First-principles data

Task: estimate the rev-vdW-DF2 result for the bond-breaking step CH<sub>3</sub>CH<sub>2</sub>OH* → CH<sub>3</sub>CHOH* + H* on oxygen-precovered molybdenum (110), 10.7 O nm⁻² (simulation cell of 1.12 nm² in the surface plane) (remark: not checked against measurements; the layer rearranges into a lower form than its reference; the layer has a lower arrangement that the search missed).
Answer: Δ<sub>r</sub>E for separately adsorbed species 0.12 eV

Task: estimate the r2SCAN+rVV10//rev-vdW-DF2 result for the reaction CCHCHCHCHC* → CCHCHCHCC* + H* on Ir(111) precovered with 3.9 N per nm² (1.03 nm² cell) (remark: not checked against measurements; the layer rearranges into a higher form than its reference, and a lower one may exist).
Answer: Δ<sub>r</sub>E for separately adsorbed species 0.56 eV